{"formula": "Hf₃Ga₂Sb (110) surface", "sg": "No. 57", "case": "top layer Sb, then Hf", "xc": "r²SCAN", "direction-averaged surface stress (tensile positive) [N/m]": 1.9}
{"formula": "Ba₂LaSbO₆", "sg": "No. 148", "case": "magnesium at the lanthanum position (Mg_La), at the chemical potential limit most favorable to the defect", "xc": "r²SCAN with HSE06 band edges", "defect formation energy at mid-gap [eV]": -0.43}
{"formula": "LaFe₂AsN", "sg": "No. 63", "case": "As/Fe site exchange, charge: 0", "xc": "r²SCAN", "antisite pair formation energy (nearby sites) [eV]": 3.54}
{"formula": "ordered MgSe₀.₈S₀.₂ (105) surface", "sg": "No. 71", "case": "top layer Mg₅Se₄S, then Mg₅Se₄S, from the bulk band edges", "xc": "r²SCAN", "valence band maximum below the vacuum level [eV]": 5.2}
{"formula": "Y₃HfRh₄ (001) surface", "sg": "No. 123", "case": "top layer Y, then Rh and, on the other side, top layer Rh, then Hf", "xc": "r²SCAN", "averaged surface energy E_surf [J m⁻²]": 1.79, "mean direction-averaged surface stress (tensile positive) [N/m]": 0.2}
{"formula": "fergusonite holmium niobate (010) surface", "case": "top layer 2 O, then Ho, from the bulk band edges", "xc": "HSE", "remark": "4f levels left out", "valence band maximum below the vacuum level [eV]": 8.5}
{"formula": "Ti₂O(PO₄)₂", "sg": "No. 2", "case": "lithium interstitial (Liᵢ)", "xc": "r²SCAN with HSE06 band edges", "remark": "further charges may be stable", "number of unpaired electrons in the +1 charge state": 0.00, "number of unpaired electrons in the 0 charge state": 1}
{"formula": "ordered GeTe₀.₅Se₀.₅", "sg": "No. 160", "case": "fluorine at the selenium position (F_Se)", "xc": "r²SCAN+rVV10 with HSE06 band edges", "number of unpaired electrons in the +1 charge state": 0.00, "number of unpaired electrons in the 0 charge state": 1, "number of unpaired electrons in the -1 charge state": 0.00}
{"formula": "cadmium diarsenide (110) surface", "sg": "No. 98", "case": "top layer a half layer of Cd, then 2 As, from the bulk band edges", "xc": "r²SCAN+rVV10", "CBM depth below vacuum [eV]": 3.7}
{"formula": "CuAuSe₄", "sg": "No. 11", "case": "hydrogen interstitial (Hᵢ)", "xc": "r²SCAN with HSE06 band edges", "(1+/0) donor level above the valence band [eV]": 0.47, "(1+/0) donor level below the conduction band [eV]": 0.02}
{"formula": "B2 ScRh (100) surface", "sg": "No. 221", "case": "top layer Sc, then Rh and, on the other side, top layer Rh, then Sc", "xc": "r²SCAN", "averaged surface energy E_surf [J m⁻²]": 2.36, "mean direction-averaged surface stress (tensile positive) [N/m]": -0.1}
{"formula": "C₁₂H₁₂Br₂N₂Zn (101̄) surface", "sg": "No. 2", "case": "top layer Br (out of H₂Br₂), then H (out of CH), H, ZnBr (out of ZnCBr), C (out of C₂H), a half layer of C₂H₂, N, CH (out of C₂H), N, C (out of ZnCBr), C (out of CH), CH₃, CH, C, C₂H, CH₂, C, H₂Br (out of H₂Br₂) and C", "xc": "r²SCAN+rVV10", "ESS − EV (filled surface states) [eV]": 1.47, "direction-averaged surface stress (tensile positive) [N/m]": 0.1}
{"formula": "SiGe", "case": "Cr migration by the interstitial mechanism, ordered zinc-blende, charge +1, unpaired electrons: 5", "xc": "RPA+ on r²SCAN's orbitals", "three-dimensional diffusion barrier [eV]": 0.61}
{"formula": "CmPt2", "sg": "Fd-3m", "case": "(111) surface, ending in half a plane of Pt over Cm", "xc": "r²SCAN", "direction-averaged surface stress (tensile positive) [N/m]": 1.9}
{"formula": "Zr₆O₁₁ (100) surface", "sg": "No. 25", "case": "top layer ZrO₂ (out of Zr₃O₆), then Zr₃O₅, from the bulk band edges", "xc": "r²SCAN", "CBM depth below vacuum [eV]": 2.5}
{"formula": "Ni₃Sn (010) surface", "sg": "No. 59", "case": "top layer a half layer of NiSn, then 2 Ni", "xc": "r²SCAN", "vertical relaxation of surface nickel (negative towards the centre of the slab) [Å]": -0.23, "vertical relaxation of surface tin (negative towards the centre of the slab) [Å]": -0.03}